DFT results

amorphous InGaZnO4, O atom (bonded to 3 In and 1 Ga; 3.92 Å from the defect) at an O vacancy holding one H (charge +1; as H on metal; the missing O was bonded to 2 Ga and 1 Zn; nearest metals Ga at 1.8 Å, Zn at 2.0 Å, Ga at 2.8 Å, In at 2.9 Å and In at 3.4 Å)
functional: LAK on r2SCAN geometries
remark: such values missed their lab check; a learned potential made the glass; includes a lasting rearrangement of the glass
C_Q (e²qQ/h) of ¹⁷O: -2.33 MHz

Si3Ge (P-4m2) at a substitutional Al doping level of 1.5×10²¹/cm³ (4.17% of Si positions), ordered alloy, periodic array of neutral dopants, site beside 2 Si and 2 Ge, at the undoped r2SCAN lattice, site symmetry mm2, no spin-orbit coupling
functional: HSE06 on r2SCAN geometries
remark: not checked against measurements; another form is close in energy, and other methods may prefer it
p/NA: 1

alpha-quartz silica in P3_221, No. 154, nearest-neighbor N_O–Mg_Si pair, charge +1, spin 1, about C1 symmetry, nucleus: O with 1 N at 1.25 Å and 1 Si at 1.83 Å, 1.25 Å from the atom with the most spin
functional: DFT-HSE06
oxygen-17 hyperfine interaction tensor eigenvalue closest to zero: 16.8 MHz
¹⁷O HFC principal value Aii (second largest in magnitude): -46.6 MHz
largest-magnitude principal value of the ¹⁷O hyperfine tensor: -51.5 MHz
core correction A1c to the ¹⁷O Fermi-contact hyperfine coupling: 34.8 MHz

non-crystalline Al2O3 with 7.2 surface OH groups per square nanometer, MoO2Cl2 adsorbed on a full inhibitor layer of bis(dimethylamino)dimethylsilane (bound by SiMe2(NMe2)2 + H* → SiC4H12N* + C2H7N; 1.8 per nm²), less one molecule per cell,, 10 Pa gas pressure, 1.11 nm² cell
functional: transition-state theory on ωB97M-V//r2SCAN+rVV10
remark: not checked against measurements; one patch of a glass that a learned potential made; the slab has a lower form; with estimated vibrations
log10 of the equilibrium site occupancy (fraction of sites) by the intact molecule at 400 °C, neglecting reactions: -3.3

gaseous GaH2(OH2)⁻, singlet, in loosely held pieces, anion of: aquadihydridogallium
functional: ωB97X-D3(BJ)
vibrational zero-point energy: 0.905 eV
ω_min (harmonic): 100 cm-1
largest harmonic wavenumber: 3720 cm-1

bare Mo(110), full inhibitor layer of diethyl disulfide (bound by Et2S2 → 2 C2H5S*), 1.54 nm² cell, 2.6 molecules per nm²
functional: RPBE//r2SCAN+rVV10
remark: r2SCAN+rVV10 missed its lab check on layers' densities and losses
average ΔE of reaction per molecule: -3.14 eV
reaction energy for reinstating the most weakly bound molecule in the layer: -1.80 eV

gaseous Ag(dmae)⁻, doublet, rearranged, anion of: (2-dimethylaminoethoxo)silver
functional: ωB97X-D3(BJ)
vibrational zero-point energy: 3.868 eV

AlN (aluminum nitride), point defect Ru_Al, defect charge of +1
functional: DFT-r2SCAN
remark: such values missed their lab check, which had only other elements
mean initial-state Al 2p binding energy shift of 3 atoms at 3.0 Å from the defect centre, relative to the pristine crystal: 0.55 eV
mean initial-state Al 2p binding energy shift of 7 atoms at 3.2 Å from the defect centre, relative to the pristine crystal: 0.50 eV
initial-state ΔBE(Al 2p) vs. defect-free crystal (single atom at r = 4.8 Å from defect center): 0.59 eV

inward diffusion of B at the Ru/Si-terminated CsCl-type RuSi(110) surface, 1.4 B atoms/nm², from the lowest-energy site within 2.15 Å below the surface to the lowest-energy site at a depth of 2.15–4.3 Å
functional: rev-vdW-DF2
remark: not checked against measurements; a host atom moved far off its site
effective barrier for the overall process, ZPE not included: 2.76 eV
zero-point energy (ZPE) contribution to the activation barrier: 0.01 eV
frequency prefactor evaluated at 300 °C: 3.8e+12 s⁻¹

single Na atom on freestanding 1H-MoTe2 monolayer with an Te divacancy formed by removing the top and bottom Te atoms of one column
functional: r2SCAN+rVV10
remark: not checked against measurements
activation energy for penetration of the sheet from the site where it lands: 1.73 eV

Y-substituted GaN in the layered hexagonal phase, kept flat, with Y at 8.33% cation-site occupancy, epitaxial constraint: wurtzite-phase (0001), biaxial strain +1%, single quasirandom configuration, Ga44Y4N48
functional: HSE06 on r2SCAN+rVV10 geometries
remark: this method missed its lab check
calculated energy band gap (counting any defect levels): 2.91 eV

clean RuAl(110), surface Ru atom (bonded to H, 6 Al and 4 Ru, and to C of the adsorbate; 0.1 Å above the adsorbate-free surface's top heavy atom) beside intact adsorbed pyridine, coverage = 1.00/nm2
functional: r2SCAN ΔSCF on r2SCAN+rVV10 geometries
remark: its lab check passed, but had no case like this; its calibration, in a metal, may not carry over
Ru 3d5/2 BE (vs. EF, one-point calibration to experiment): 278.78 eV